{"formula": "HfNiSi2", "sg": "Pmn21", "case": "(100) surface, 3.9 Å film", "xc": "PBE", "surface energy [J/m2]": 1.45}
{"formula": "trigonal BaGaSn4", "sg": "#156", "xc": "r2SCAN", "energy of formation [eV/atom]": -0.26}
{"formula": "tetragonal ordered In0.75Ga0.25Se", "sg": "#97", "xc": "PBEsol", "energy of mixing from InSe and GaSe in the I4/mcm structure [meV/atom]": 37.45}
{"formula": "HfTiSi4", "sg": "C2/m", "case": "(001) surface, 12.8 Å film", "xc": "r2SCAN", "work function [eV]": 4.77}
{"formula": "trigonal WMoS3Se", "sg": "#156", "case": "S-site Bi (Bi_S) (site 2 of 3), 3.7% Bi", "xc": "HSE06", "remark": "doubtful: the k-mesh, or the interpolation on it, may be too coarse", "net spin moment of the cell [μB]": 1, "largest spin moment on one atom [μB]": 0.204}
{"formula": "rhombohedral InBAsBi", "sg": "#160", "case": "Bi-site Se (Se_Bi), 14.3% Se", "xc": "r2SCAN", "remark": "doubtful", "density of states within about 0.4 eV of the Fermi level [states/eV per atom]": 0.132}
{"formula": "tetragonal ordered GeTe0.5S0.5", "sg": "#123", "xc": "MACE-MPA-0 (machine-learned potential)", "remark": "doubtful: the cell and its end members may not have kept one structure", "energy of mixing from GeS and GeTe in the Fm-3m structure [meV/atom]": 66.85}
{"formula": "Hf4S4TeSe3", "sg": "Cm", "xc": "MACE-MPA-0 (machine-learned potential)", "remark": "doubtful: it includes the strain energy of another functional's geometry", "energy of formation [eV/atom]": -1.40}
{"formula": "(11-20)-oriented rhombohedral TiTa3C3 surface", "sg": "#160", "case": "4.6 Å film", "xc": "PET-MAD-S 1.6 (machine-learned potential)", "surface energy [J/m2]": 3.67}
{"formula": "tetragonal ordered Ta0.5Nb0.5C", "sg": "#123", "xc": "PBEsol", "density of states within about 0.2 eV of the Fermi level [states/eV per atom]": 0.328, "mean Fermi velocity [10⁵ m/s]": 8.798}
{"formula": "hexagonal In2GaAlO6", "sg": "#187", "case": "Al-site Ge (Ge_Al), 1 in 4", "xc": "revPBE+D3(BJ)", "remark": "doubtful: it includes the strain energy of another functional's geometry", "substitution energy [eV]": 4.58}
{"formula": "(1 0 1)-oriented tetragonal titanium diantimonide surface", "sg": "#140", "case": "6.6 Å film", "xc": "PBE", "mean distance to the nearest neighbour [Å]": 2.789, "distance between the film's outermost nuclei [Å]": 5.231, "shortest distance between two atoms [Å]": 2.748}
{"formula": "Nb3MoS3Se2Te3", "sg": "Pm", "xc": "PBE+D3(BJ)", "mean distance from Mo to its 6 nearest neighbours [Å]": 2.542, "mean distance from Nb to its 6 nearest neighbours [Å]": 2.632}
{"formula": "orthorhombic MgCdZn2O4", "sg": "#38", "case": "Cd-site Ga (Ga_Cd), 1 in 4", "xc": "MS2", "remark": "doubtful: it includes the strain energy of another functional's geometry", "substitution energy [eV]": -1.91}
{"formula": "alpha-tungsten(VI) oxide", "sg": "#129", "case": "neutral O vacancy (V_O) (next to 1 W), 32-atom cell, O-rich", "xc": "LDA", "remark": "doubtful: it includes the strain energy of another functional's geometry", "defect formation energy [eV]": 4.56}
{"formula": "tetragonal ordered W0.5Mo0.5O3", "sg": "#103", "case": "neutral W vacancy (V_W), 32-atom cell", "xc": "PBE", "mean outward shift of the defect site's first shell of neighbours [Å]": 0.082, "largest shift of a host atom [Å]": 0.207}